Calculated properties

Formula & Symmetry & Case & Functional & Remark & Result \\
\hline
Pu2Au2In & P4/mbm & - & r²SCAN & not the ground state & electronic density of states near the Fermi level (within about 0.2 eV) 1.269 states/eV per atom; spin polarization ratio near the Fermi energy 60.03 %; largest atomic spin magnetic moment 5.029 μB \\
V5Al2C3 & R-3m & +3% shear strain between [1-100] and [11-20] & r2SCAN+D3(BJ)-ATM & - & electronic density of states near the Fermi level (within about 0.2 eV) 0.500 states/eV per atom \\
TiVO$_4$ & I-4m2, no. 119 & - & LDA & - & electronic density of states near the Fermi level (within about 0.2 eV) 0.531 states/eV per atom; spin polarization ratio near the Fermi energy 87.59 %; largest atomic spin magnetic moment 0.832 μB \\
Sc$_2$TiCu & P4/mmm, no. 123 & uniaxial [001] strain of -1.5%, laterally clamped & vdW-DF3-opt2 & - & electronic density of states near the Fermi level (within about 0.2 eV) 1.109 states/eV per atom; average v$_F$ 2.537 10⁵ m/s; strain-induced change in total energy 1.701 meV/atom; uniaxial stress (tension positive) -1.718 GPa \\
Nb$_5$Mo & P-3m1, no. 164 & - & WC & - & electronic density of states near the Fermi level (within about 0.2 eV) 1.255 states/eV per atom \\
AgCu & P2$_1$/m, no. 11 & - & r²SCAN & - & electronic density of states near the Fermi level (within about 0.2 eV) 0.299 states/eV per atom \\
Ta3Mo4 & I4/mmm & on the lattice of Ta3V4 & r²SCAN & - & electronic density of states near the Fermi level (within about 0.2 eV) 0.487 states/eV per atom \\
Au$_4$Ag$_2$Cd$_3$ & C2/m, no. 12 & -2.4% (010) biaxial strain, out-of-plane dimension fixed & HSE12s & - & electronic density of states near the Fermi level (within about 0.2 eV) 0.243 states/eV per atom; strain-induced change in total energy 16.88 meV/atom; average in-plane stress (σ$_{xx}$ + σ$_{yy}$)/2 (tensile > 0) -6.585 GPa \\
Nb$_6$AlSn & Pm-3, no. 200 & - & GGA-PBEsol & - & electronic density of states near the Fermi level (within about 0.2 eV) 1.405 states/eV per atom \\
MoRuIrO6 & P3m1 & -1.2% biaxial strain in the (0001) plane & r²SCAN & - & electronic density of states near the Fermi level (within about 0.2 eV) 0.289 states/eV per atom; spin polarization ratio near the Fermi energy 7.37 %; largest atomic spin magnetic moment 1.741 μB; strain-induced change in total energy 5.095 meV/atom; average in-plane stress (σ$_{xx}$ + σ$_{yy}$)/2 (tensile > 0) -6.414 GPa \\
Ta5W2 & R-3m & - & WC & - & electronic density of states near the Fermi level (within about 0.2 eV) 0.971 states/eV per atom \\
YPt$_2$Ge$_2$ & P4/nmm, no. 129 & with the lattice vectors of UPt$_2$Ge$_2$ & GGA-PBEsol & - & electronic density of states near the Fermi level (within about 0.2 eV) 0.531 states/eV per atom \\
Cr6WSi & Pm-3 & - & BEEF-vdW & - & electronic density of states near the Fermi level (within about 0.2 eV) 1.011 states/eV per atom \\
TiW$_2$Al$_5$ & P4/mmm, no. 123 & uniaxial [110] strain of +1%, laterally clamped & BEEF-vdW & - & electronic density of states near the Fermi level (within about 0.2 eV) 0.642 states/eV per atom; strain-induced change in total energy 1.369 meV/atom; uniaxial stress (tension positive) 2.922 GPa \\
LaIr$_2$SnSi & I4mm, no. 107 & with the lattice vectors of LaIr$_2$GeSi & AM05 & - & electronic density of states near the Fermi level (within about 0.2 eV) 0.385 states/eV per atom \\
TaPdTe4 & Cm & -0.5% biaxial strain in the (100) plane & r2SCAN+rVV10 & - & electronic density of states near the Fermi level (within about 0.2 eV) 0.542 states/eV per atom; strain-induced change in total energy 0.423 meV/atom; average in-plane stress (σ$_{xx}$ + σ$_{yy}$)/2 (tensile > 0) -0.497 GPa \\
Ti$_4$AuZn$_3$ & P4/mmm, no. 123 & - & r²SCAN & - & electronic density of states near the Fermi level (within about 0.2 eV) 1.075 states/eV per atom \\
TiMo5Ir2 & P-4m2 & +4.5% uniaxial strain along [100] & r²SCAN & - & electronic density of states near the Fermi level (within about 0.2 eV) 0.986 states/eV per atom; strain-induced change in total energy 37.94 meV/atom; uniaxial stress (tension positive) 17.01 GPa \\
Y2Ag5Si2 & P4/mmm & - & GGA-PBEsol & - & electronic density of states near the Fermi level (within about 0.2 eV) 0.504 states/eV per atom \\
Co2Pt2PdNi & P4mm & -1.5% biaxial strain in the (001) plane & PBEsol+SOC & - & electronic density of states near the Fermi level (within about 0.2 eV) 1.097 states/eV per atom; largest atomic spin magnetic moment 1.853 μB; maximum on-site orbital magnetic moment (absolute value) 0.090 μB \\
Fe2C & I4/mcm & at 8 GPa & GGA-PBEsol & - & electronic density of states near the Fermi level (within about 0.2 eV) 0.948 states/eV per atom; spin polarization ratio near the Fermi energy -23.62 %; largest atomic spin magnetic moment 1.534 μB; magnetocrystalline anisotropy energy E$_{MCA}$ (positive favors an easy axis) -0.005 meV/atom; magnetocrystalline anisotropy energy per unit volume (positive values favor an easy axis) -0.099 MJ/m³; orbital magnetic moment of the most magnetic element 0.023 μB \\
MnFeNi4 & Pmmm & - & r²SCAN & - & electronic density of states near the Fermi level (within about 0.2 eV) 0.769 states/eV per atom; spin polarization ratio near the Fermi energy -53.54 %; largest atomic spin magnetic moment 3.393 μB \\
HfZr$_5$GaSb$_2$ & Amm2, no. 38 & (001)-plane biaxial strain: -3% & LDA & - & electronic density of states near the Fermi level (within about 0.2 eV) 0.347 states/eV per atom \\
LaMnTiSn2 & I-4m2 & - & r²SCAN & doubtful & electronic density of states near the Fermi level (within about 0.2 eV) 0.735 states/eV per atom; spin polarization ratio near the Fermi energy -25.99 %; largest atomic spin magnetic moment 3.870 μB \\